Calculated properties

GaInO3 (R3m) by r²SCAN -> computed bandgap energy 0.97 eV [lab value: GaInO3 (β-Ga2O3 type, C2/m): band gap = 3.3 eV (approximate)]
Sr2PtAl (R3m) by r²SCAN -> length of lattice vector a 4.335 Å, cell parameter along the c axis 25.12 Å, calculated density 4.840 g cm⁻³, average nearest-neighbor distance 2.909 Å, shortest bond length from Al to its first coordination sphere 2.503 Å, longest Al–X distance (X = first-shell neighbor) 2.503 Å